r2SCAN predicts that HfTiZr2O8 in P-42m (+1.5% uniaxial strain along [001]) (remark: doubtful) has a me* of 2.38 m0.
PBE predicts that cubic Ba2BiTaO6 in Fm-3m (-1.5% uniaxial strain along [001]) has a me* of 0.69 m0.
r2SCAN gives chalcopyrite CdSiAs2 in No. 122 a me* of 0.08 m0.
PBEsol gives LiVF3 in No. 148 (under biaxial strain of +1% in the (0001) plane) (remark: doubtful) a me* of 4.68 m0.
PBEsol predicts that SrCd2F6 in No. 164 has a me* of 0.50 m0.
LDA gives ordered W0.5Mo0.5Te2 in No. 164 (under biaxial strain of +0.8% in the (0001) plane) a me* of 0.52 m0.
LDA predicts that GaAlSe3 in No. 8 has a me* of 0.18 m0.
GLLB-SC gives Na4SnO3 in No. 9 (under biaxial strain of -0.8% in the (100) plane) a me* of 1.41 m0.